When SiH3CH3* scission to SiH2CH3* + H* on Si-terminated PtSi (011) (axis convention b < a < c) precovered by 5.1 F nm⁻² (1.58 nm² cell) is calculated with rev-vdW-DF2, the r(Si···H) of the scissile bond in the transition structure is 1.95 Å, the ν_imag of the transition state (magnitude, slab frozen) is 166 1/cm, the net QTAIM charge on the adsorbate in the transition state is 0.40 e and the ZPE difference between transition state and initial state is -0.02 eV.